{"compound": "non-crystalline SiO2 with 4.1 surface OH groups per square nanometer", "system": "reaction [C2H2N3]* + Ru(EtCp)2 → EtCp* + [C2H2N3]Ru(EtCp) (Ru(EtCp)2 = bis(ethylcyclopentadienyl)ruthenium) at a full inhibitor layer of 1,2,4-triazole (bound by triazole + OH* → C2H2N3* + H2O; 3.4 per nm²), less one molecule per cell,, surface cell area 1.45 nm²", "method": "optB88-vdW//r²SCAN+rVV10", "remark": "not checked against measurements; a higher saddle may lie on the way; from a constrained structure, not a true saddle; one patch of a glass that a learned potential made; the slab has a lower form", "transition-state energy relative to the separated reactants [eV]": 2.36, "energy barrier with respect to the adsorbed state [eV]": 3.53}
{"compound": "non-crystalline Al2O3 with 7.2 surface OH groups per square nanometer", "system": "reaction Ru(tmm)(CO)3 → Ru(tmm)(CO)2* + CO (Ru(tmm)(CO)3 = tricarbonyl(trimethylenemethane)ruthenium) at a full inhibitor layer of acetic acid (bound by AcOH + OH* → C2H3O2* + H2O; 5.4 per nm²), surface cell area 1.11 nm²", "method": "rev-vdW-DF2//r²SCAN+rVV10", "remark": "not checked against measurements; a higher saddle may lie on the way; a surface atom is drawn up, over an unknown barrier; an unconfirmed saddle; one patch of a glass that a learned potential made; the reference layer relaxed to a lower form; the slab has a lower form", "transition-state energy relative to the separated reactants [eV]": 2.62, "energy barrier with respect to the adsorbed state [eV]": 3.05, "shift of the transition-state energy by the inhibitor, inhibited less uninhibited surface, each at its best site [eV]": 1.75}
{"compound": "amorphous Si3N4, surface groups: 4.3 NH2/nm² + 4.3 NH/nm²", "system": "reaction N-H* + MoO2Br2 → N-MoO2Br* + HBr at a full inhibitor layer of acetylacetone (enol) (bound by Hacac + NH2* → C5H7O2* + NH3; 3.4 per nm²), surface cell area 1.16 nm²", "method": "optB88-vdW//r²SCAN+rVV10", "remark": "not checked against measurements; a higher saddle may lie on the way; an unconfirmed saddle; its edge-sharing tetrahedra may be unusually reactive; one patch of a glass that a learned potential made; the slab has a lower form", "transition-state energy relative to the separated reactants [eV]": 1.42, "energy barrier with respect to the adsorbed state [eV]": 2.41, "shift of the transition-state energy by the inhibitor, inhibited less uninhibited surface, each at its best site [eV]": 2.32}
{"compound": "clean Ru(0001)", "system": "reaction Ru(dmbd)(CO)3 → Ru(dmbd)(CO)2* + CO* (Ru(dmbd)(CO)3 = tricarbonyl(2,3-dimethylbutadiene)ruthenium) at a full inhibitor layer of (dimethylamino)trimethylsilane (bound by SiMe3(NMe2) → SiC5H14N* + ½ H2; 1.9 per nm²), less one molecule per cell,, surface cell area 1.57 nm²", "method": "r²SCAN+rVV10", "remark": "not checked against measurements; from a constrained structure, not a true saddle", "transition-state energy relative to the separated reactants [eV]": -4.08, "energy barrier with respect to the adsorbed state [eV]": 0.13}
{"compound": "amorphous HfO2 with 6.7 OH per nm²", "system": "reaction [C6H6N]* + HfCp2Cl2 → Cl* + [C6H6N]Hf(C5H5)2Cl (HfCp2Cl2 = dichlorobis(cyclopentadienyl)hafnium) at a full inhibitor layer of aniline (bound by aniline + OH* → C6H6N* + H2O; 4.2 per nm²), less one molecule per cell,, 1.19 nm² cell", "method": "rev-vdW-DF2//r²SCAN+rVV10", "remark": "not checked against measurements; from a constrained structure, not a true saddle; one patch of a glass that a learned potential made", "transition-state energy relative to the separated reactants [eV]": 1.34, "energy barrier with respect to the adsorbed state [eV]": 2.11}
{"compound": "clean W(110)", "system": "reaction WCl5 → WCl5* (between the inhibitors) at a full inhibitor layer of butanethiol (bound by BuSH → C4H9* + S* + ½ H2; 2.7 per nm²), surface cell area 1.48 nm²", "method": "rev-vdW-DF2//r²SCAN+rVV10", "remark": "not checked against measurements; the inhibitors move aside, over an unknown barrier; the top may be a constrained point on the way into the layer", "transition-state energy relative to the separated reactants [eV]": -0.98}
{"compound": "clean (100) surface of TiN", "system": "reaction Mo(MeCp)(CO)2(NO) → O* + C8H7MoNO2* (Mo(MeCp)(CO)2(NO) = dicarbonyl(methylcyclopentadienyl)(nitrosyl)molybdenum) at a full inhibitor layer of acetic acid (bound by AcOH → C2H3O2* + ½ H2; 5.6 per nm²), surface cell area 1.78 nm²", "method": "optB88-vdW//r²SCAN+rVV10", "remark": "not checked against measurements; the top may be a constrained point on the way into the layer", "transition-state energy relative to the separated reactants [eV]": 3.14, "shift of the transition-state energy by the inhibitor, inhibited less uninhibited surface, each at its best site [eV]": 5.26}